ordered AlTe0.5Se0.5 (R3m) by optB86b-vdW (remark: without LO-TO splitting) → highest zone-center phonon 437 cm-1